First-principles data

| Crystal | Space group | System | Method | Result |
|---|---|---|---|---|
| tetragonal CsMg4SbP2 | P4/mmm, #123 | - | r2SCAN meta-GGA | calculated min. direct gap 1.482 eV |
| tetragonal Y2CoPt3Si4 | P-4m2, #115 | - | r²SCAN+rVV10 | magnetization M 0.10 μB/atom |
| trigonal ordered Ga0.75Al0.25N | P3m1, #156 | under uniaxial strain of +0.8% in the [0001] direction | r2SCAN meta-GGA | unit cell dimension a 3.162 Å; unit cell dimension c 20.75 Å; ρ 5.401 g cm⁻³; avg. NN distance rNN 1.928 Å; d_min(Al–first shell) 1.898 Å; longest Al bond length in the first coordination shell 1.916 Å |
| rhombohedral PdAuSn | R3m, #160 | - | r2SCAN meta-GGA | electronic density of states near the Fermi level (within about 0.2 eV) 0.394 states/eV per atom; Fermi-surface average of vF 9.259 10⁵ m/s |